Simulation summary

Al₆Be₂Os₃Y(10-11) surface in P6/mmm by DFT (r2SCAN) -> surface energy 1.77 J m⁻²
LaPd₅(21-30) surface in P6/mmm by DFT (r2SCAN) -> surface energy 1.47 J m⁻²
Ge₇Sn(310) surface in P-43m by r2SCAN+rVV10 -> surface energy 1.19 J m⁻²
CoAl3O6 in R-3, (11-23) surface, no spin by DFT (r2SCAN) -> surface energy 2.31 J m⁻²
Cu₄NiSr(131) surface in Cmmm, no spin by DFT (r2SCAN) -> surface energy 1.27 J m⁻²
Pt₂Te₃(0001) surface in R-3m by r2SCAN+D4 -> surface energy 0.22 J m⁻²
Ge₂O₆Pt(100) surface in P2₁/c by DFT (r2SCAN) -> surface energy 1.75 J m⁻²
As₇B₈Sb(110) surface in F-43m by DFT (r2SCAN) -> surface energy 1.73 J m⁻²
Ba₅Bi₂O₂(010) surface in Pnma by r2SCAN+rVV10 -> surface energy 0.48 J m⁻²
FeAl (iron monoaluminide) in P2₁/m, (102)-oriented surface by DFT (r2SCAN) -> surface energy 1.81 J m⁻²
AuLaPt₄(100) surface in F-43m by DFT (r2SCAN) -> surface energy 1.55 J m⁻²
Cd₂Pd₅Th(114) surface in P4/mmm by RPBE -> surface energy 0.89 J m⁻²